Calculated properties

N_O with added H near the a-Al₂O₃/a-In₃GaZn₂O₈ interface, distance from interface 1 into the amorphous In₃GaZn₂O₈: 2.4 Å
functional: HISS
remark: one site in one model; the passivant doesn't stay bonded at the defect; includes a wider rearrangement of the stack; its depth differs with its charge; the same calculation in HSE06 missed its lab check
thermodynamic transition level ε(+6/+5) relative to the valence band maximum of amorphous In₃GaZn₂O₈: 1.54 eV
thermodynamic transition level ε(+5/0) relative to the valence band maximum of amorphous In₃GaZn₂O₈: 1.96 eV